Computed values

Tl3PuBr6 (P21/c) by r2SCAN+U => minimum Pu–Br interatomic distance 2.88 angstrom, minimum Tl–Br interatomic distance 3.27 angstrom
Mn<sub>3</sub>Al<sub>4</sub> (C2/m, #12) by DFT (r2SCAN) => closest Mn–Mn contact distance 2.65 angstrom, closest Al–Al contact distance 2.66 angstrom, minimum Mn–Al interatomic distance 2.68 angstrom
Fe<sub>2</sub>Rh<sub>3</sub>Pd<sub>2</sub> (Cmmm, #65) by DFT (r2SCAN) => minimum Fe–Pd interatomic distance 2.63 angstrom, minimum Fe–Rh interatomic distance 2.64 angstrom, closest Rh–Rh contact distance 2.69 angstrom
Sr<sub>2</sub>ScMg<sub>3</sub>Sn<sub>4</sub> (P-4m2, #115) by DFT (r2SCAN) => minimum Mg–Sn interatomic distance 2.79 angstrom, minimum Sc–Sn interatomic distance 2.94 angstrom, minimum Sr–Mg interatomic distance 3.67 angstrom
Rb2Bi2USe6 (C2/m) by r2SCAN+rVV10 => minimum U–Se interatomic distance 2.84 angstrom, minimum Bi–Se interatomic distance 2.93 angstrom, minimum Rb–Se interatomic distance 3.43 angstrom
La12Co6Cu (Im-3) by DFT (r2SCAN) => closest Co–Co contact distance 2.28 angstrom, minimum La–Co interatomic distance 2.77 angstrom, minimum La–Cu interatomic distance 3.67 angstrom
Sc<sub>6</sub>MnBi<sub>2</sub> (P-62m, #189) by DFT (r2SCAN) => minimum Sc–Mn interatomic distance 2.75 angstrom, minimum Sc–Bi interatomic distance 3.02 angstrom
CsNaPuBr<sub>6</sub> (P-31c, #163) by r2SCAN+rVV10 => minimum Pu–Br interatomic distance 2.76 angstrom, minimum Na–Br interatomic distance 2.92 angstrom, minimum Cs–Br interatomic distance 3.56 angstrom
Ti<sub>3</sub>TaIr<sub>12</sub> (P4/mmm, #123) by DFT (r2SCAN) => minimum Ti–Ir interatomic distance 2.71 angstrom, closest Ir–Ir contact distance 2.73 angstrom, minimum Ta–Ir interatomic distance 2.73 angstrom
Y<sub>2</sub>TiSnO<sub>7</sub> (Imma, #74) by DFT (r2SCAN) => minimum Ti–O interatomic distance 1.95 angstrom, minimum Sn–O interatomic distance 2.05 angstrom, minimum Y–O interatomic distance 2.21 angstrom
Sr<sub>3</sub>ScAl<sub>2</sub>O<sub>8</sub> (C2/c, #15) by DFT (r2SCAN) => minimum Al–O interatomic distance 1.75 angstrom, minimum Sc–O interatomic distance 2.06 angstrom, minimum Sr–O interatomic distance 2.39 angstrom
CsAgCo<sub>2</sub>Cl<sub>8</sub> (P1, #1) by r2SCAN+U+rVV10 => minimum Co–Cl interatomic distance 2.18 angstrom, minimum Ag–Cl interatomic distance 2.62 angstrom, minimum Cs–Cl interatomic distance 3.62 angstrom
MgNb<sub>3</sub>Fe<sub>8</sub> (R3m, #160) by DFT (r2SCAN) => closest Fe–Fe contact distance 2.42 angstrom, minimum Nb–Fe interatomic distance 2.84 angstrom, minimum Mg–Fe interatomic distance 2.85 angstrom
PuTi2O6 (C2/m) by DFT (r2SCAN) => minimum Ti–O interatomic distance 1.85 angstrom, minimum Pu–O interatomic distance 2.25 angstrom
RuZn<sub>2</sub>Ga (P2<sub>1</sub>/m, #11) by DFT (r2SCAN) => closest Zn–Zn contact distance 2.48 angstrom, minimum Ru–Ga interatomic distance 2.55 angstrom
CsHgF<sub>4</sub> (C2/c, #15) by DFT (r2SCAN) => minimum Hg–F interatomic distance 2.04 angstrom, minimum Cs–F interatomic distance 2.95 angstrom
Ca2Au2InGa3 (Cm) by DFT (r2SCAN) => minimum Au–Ga interatomic distance 2.69 angstrom, closest Ga–Ga contact distance 2.69 angstrom, minimum In–Ga interatomic distance 2.78 angstrom, minimum Ca–Au interatomic distance 3.00 angstrom
Rb4U3NpO12 (Im-3m) by r2SCAN+U => minimum Np–O interatomic distance 2.16 angstrom, minimum U–O interatomic distance 2.17 angstrom, minimum Rb–O interatomic distance 3.06 angstrom
ScZr<sub>2</sub>As<sub>2</sub> (P4/mbm, #127) by DFT (r2SCAN) => minimum Zr–As interatomic distance 2.76 angstrom, minimum Sc–As interatomic distance 2.79 angstrom
Sc<sub>2</sub>PdSe (Cmcm, #63) by DFT (r2SCAN) => minimum Sc–Se interatomic distance 2.72 angstrom, minimum Sc–Pd interatomic distance 2.73 angstrom
Ni<sub>8</sub>GeP<sub>2</sub> (Immm, #71) by DFT (r2SCAN) => minimum Ni–P interatomic distance 2.24 angstrom, minimum Ni–Ge interatomic distance 2.36 angstrom
Cs<sub>2</sub>CoRhS<sub>4</sub> (Fddd, #70) by r2SCAN+rVV10 => minimum Co–S interatomic distance 2.20 angstrom, minimum Rh–S interatomic distance 2.25 angstrom, minimum Cs–S interatomic distance 3.52 angstrom
K<sub>2</sub>InI<sub>3</sub> (Immm, #71) by r2SCAN+rVV10 => minimum In–I interatomic distance 3.48 angstrom, minimum K–I interatomic distance 3.48 angstrom
La<sub>4</sub>Ni<sub>3</sub>Zn (Pmm2, #25) by DFT (r2SCAN) => minimum Ni–Zn interatomic distance 2.63 angstrom, closest Ni–Ni contact distance 2.67 angstrom, minimum La–Ni interatomic distance 2.85 angstrom